Computed values

Ga₂S₃ analogue of monolayer α-In₂Se₃, at -1% biaxial strain, uniform polarization reversal at fixed lattice, starting with the fourfold metal below and sixfold above, s is the path length over all atoms / r2SCAN+rVV10 (remark: not checked against measurements) / electrostatic potential step ΔV at path length s = 2.3 Å (upper minus lower vacuum) 0.40 V / electrostatic potential step ΔV at path length s = 2.62 Å (upper minus lower vacuum) 0.78 V / electrostatic potential step ΔV at path length s = 2.94 Å (upper minus lower vacuum) 1.13 V / electrostatic potential step ΔV at path length s = 3.26 Å (upper minus lower vacuum) 1.41 V / electrostatic potential step ΔV at path length s = 3.58 Å (upper minus lower vacuum) 1.57 V / electrostatic potential step ΔV at path length s = 3.92 Å (upper minus lower vacuum) 1.63 V